At the PBE level, magnesium lanthanum oxide (MgLa$_{2}$O$_{4}$) (I4/mmm) shows a calculated band gap of 2.50 eV.
In the lab, Rb2Te (phase not stated) shows a band gap of 3.3 eV. According to GW (G0W0@LDA), dirubidium telluride (P6$_{3}$/mmc) has a calculated band gap of 2.75 eV.
When Ga0.5In0.5As (alloy, F-43m) is measured, the band gap is 0.81 eV. According to HSEsol, CuAu-I ordered InGaAs2 (P-4m2) has a calculated band gap of 0.29 eV.
According to r2SCAN0, lithium manganese(II) phosphate (P$\bar{4}$2$_{1}$m) (remark: not the ground state) has a calculated band gap of 5.90 eV.
At the r2SCAN level, indium aluminum oxide (InAlO$_{3}$) (R3c) shows a calculated band gap of 3.10 eV.
In experiments on unstrained BN (phase not stated), the band gap is 5.9 eV (298 K). At the LDA level, w-boron nitride (P6$_{3}$mc) (-0.75% biaxial strain in the (0001) plane) shows a calculated band gap of 5.00 eV.
Measurements on unstrained AlCu (C2/m) find a band gap of 0 eV (metallic, no gap). According to PBE, intermetallic AlCu (Pm$\bar{3}$m) (on the lattice of TiCu) has a calculated band gap of 0.00 eV.
At the SCAN level, tungsten titanium vanadium oxide (WTi$_{2}$VO$_{8}$) (C222) shows a calculated band gap of 0.00 eV.
At the AM05 level, intermetallic Pb$_{2}$Pd$_{3}$Al (R$\bar{3}$m) shows a calculated band gap of 0.00 eV.
At the HSE06+D3(BJ) level, TiSiC2 (R3m) (+0.8% uniaxial strain along [0001]) shows a calculated band gap of 2.03 eV.
At the HSE06@PBE level, Y$_{2}$Ga$_{2}$AlInN$_{6}$ (P1) (+1.5% uniaxial strain along [001], other dimensions held) shows a calculated band gap of 3.44 eV.
According to SCAN, intermetallic TlGaBi$_{2}$ (P3m1) has a calculated band gap of 0.00 eV.
At the RPBE level, intermetallic Ru$_{3}$NiCuAl$_{3}$ (Amm2) (+1% biaxial strain in the (001) plane) shows a calculated band gap of 0.00 eV.
According to r2SCAN, WVCN (P2/m) has a calculated band gap of 0.00 eV.
According to HSE06@PBE, sodium tantalum oxide (NaTa$_{3}$O$_{8}$) (Pmmn) (+1.2% uniaxial strain along [010]) has a calculated band gap of 5.07 eV.
According to PBEsol, BaMgOS (Cmcm) has a calculated band gap of 2.41 eV.